First-principles data

| Crystal | Symmetry | System | Theory | Net spin on all the Ge atoms [electrons] | Net spin on all the N atoms [electrons] | Net spin on all the O atoms [electrons] |
|---|---|---|---|---|---|---|
| rutile germanium oxide | P42/mnm, No. 136 | N_O-N_O associate, charge state 0, spin S = 1, roughly C2h local symmetry | PBEsol on HSE06 geometries | -0.04 | 1.57 | 0.46 |